Computed values

When Fe2ZrSn2 (I4/mmm) is calculated with AM05, the computed bandgap energy is 0.00 eV.

We ran DFT (LDA) on Nb2Pd (P4/nmm) and found that its average DOS within approximately ±0.2 eV of the Fermi level is 0.855 states/eV per atom.